At the r2SCAN+rVV10 level, HfO2 (polar orthorhombic Pca2₁) doped with Sr on 6.25% of the cation sublattice and charge-balanced by vacancies on 3.12% of O sites ((001) film at 0% biaxial strain, one quasi-random Hf30Sr2O62 cell) shows a mean polar displacement of the anions from their fluorite sites of 0.278 Å.